DFT results

crystal	case	functional	remark	A$_{iso}$(⁶⁹Ga) [MHz]	b(⁶⁹Ga) (axial hf term, A∥ = a + 2b) [MHz]
alpha-GaN	Ga-site vacancy complexed with In at the Ga position, charge -1, spin 1, about Cs symmetry, nucleus: Ga with 4 N at 1.87 to 1.97 Å, 3.86 Å from the atom with the most spin	DFT-HSE06	the isotropic part lacks core polarization	-4.48	0.19